When GdBa2SbO6 (Fm-3m) is measured, the density is 7.054 g/cm³.
Q: What does PBEsol give for GdBa2SbO6 (No. 123) (P4/mmm order with 67% unlike pairs)?
A: The density is 7.059 g/cm³ and the average nearest-neighbor distance is 2.221 Å.

Q: What does r2SCAN give for PdSrSb2O6 (No. 146)?
A: The density is 5.837 g/cm³ and the unit-cell edge length a is 6.035 Å.

Task: estimate the r2SCAN result for Ga2Ca5P4 (No. 64).
Answer: density 2.570 g/cm³, average nearest-neighbor distance 2.605 Å, unit-cell edge length a 5.623 Å, b-axis lattice constant 13.03 Å, cell parameter along the c axis 16.36 Å and mean distance between the P site and its first-shell neighbors 2.458 Å

Q: What does PBEsol give for Ni2Li (No. 227)?
A: The density is 5.816 g/cm³, the average nearest-neighbor distance is 2.458 Å, the unit-cell edge length a is 6.573 Å and the mean distance d_avg of the 6 nearest atoms from the Ni site is 2.324 Å.